| Crystal | System | Functional | Remark | Result |
|---|---|---|---|---|
| gas-phase reaction CH3CHO → CH3CO + H | - | CCSD(T)//PBE0-D3(BJ) | not checked against measurements | 298 K enthalpy of reaction 372.4 kJ mol⁻¹ |
| pristine wurtzite ZnO(10-10) | surface Zn atom (bonded to 4 O; 0.8 Å below the surface's top heavy atom; one of 8 alike) | HSE06 ΔSCF on r2SCAN+rVV10 geometries | - | Zn 2p3/2 CLS relative to the substrate component -0.36 eV |